Calculated properties

Ag2Al (C2/c), (001) surface, 6.9 Å film by DFT-r2SCAN → surface energy per unit area 0.90 J/m²
Ti5Co3 (P4/mmm), point defect Hf_Ti (site 1 of 3), 1 in 20 by DFT-r2SCAN → N(E) within ~0.4 eV of EF 0.754 states/eV per atom, spin polarization near the Fermi level 18.10 %, cell spin magnetic moment 7.87 μ_B, largest atomic spin magnetic moment 1.346 μ_B
NbWMoCo5 (Amm2), neutral point defect V_Mo, 32-atom cell, from the pure elements by DFT-PBEsol → E_f 1.23 eV
CaMg5As4 (11-20) surface (P-3m1), 4.3 Å film by r²SCAN+D4 → surface energy per unit area 0.86 J/m²